Crystal & Symmetry & Theory & Formation energy [eV per atom] \\
\hline
KGe2N3 & Cmc21 & r2SCAN & -0.27 \\
orthorhombic AuMg$_2$Y & Cmcm, no. 63 & r2SCAN & -0.55 \\